With DD-r²SCAN, we obtain for carbon replacing oxygen next to tin replacing hafnium in monoclinic HfO<sub>2</sub> (on the O site with 3 Hf neighbours at a mean 2.08 Å, net spin 0 μB at charge +2 and 1 μB at charge +1, in a metastable form at charge +2) (remark: a lower electronic state was found; one charge is never the lowest (negative U); the host also self-traps holes; such values missed their lab check) a vertical emission energy if radiative (hole capture at charge +1) of 1.30 eV and a vertical photoionization energy (hole release from charge +2) of 4.01 eV.